{"compound": "monoclinic HfO2", "system": "phosphorus-for-oxygen substitution (PO), O site type: 3 × Hf at mean 2.08 Å, spin polarization 0 μB at q = +1 and 1 μB at q = 0", "method": "DD-r²SCAN", "remark": "it has rearranged away from the named sites; a lower electronic state was found; one charge is never the lowest (negative U); such values missed their lab check", "Franck–Condon shift dFC in charge state +1, from the geometry of charge state 0 [eV]": 2.27, "SHR in charge state +1, from the geometry of charge state 0": 48, "energy of the effective phonon mode at charge +1, 1D configuration coordinate for the +1/0 transition [meV]": 45, "Franck–Condon shift dFC in charge state 0, from the geometry of charge state +1 [eV]": 1.91, "SHR in charge state 0, from the geometry of charge state +1": 71, "energy of the effective phonon mode at charge 0, 1D configuration coordinate for the +1/0 transition [meV]": 24}
{"compound": "β-Si3N4", "system": "nitrogen self-interstitial (N_i), net magnetization 1 μB (q = 0), 0 μB (q = -1), metastable geometry for q = -1", "method": "HSE06 hybrid DFT", "remark": "such values missed their lab check", "Franck–Condon shift dFC in charge state 0, from the geometry of charge state -1 [eV]": 0.99, "SHR in charge state 0, from the geometry of charge state -1": 12, "energy of the effective phonon mode at charge 0, 1D configuration coordinate for the 0/-1 transition [meV]": 75, "Franck–Condon shift dFC in charge state -1, from the geometry of charge state 0 [eV]": 0.97, "SHR in charge state -1, from the geometry of charge state 0": 12, "energy of the effective phonon mode at charge -1, 1D configuration coordinate for the 0/-1 transition [meV]": 72}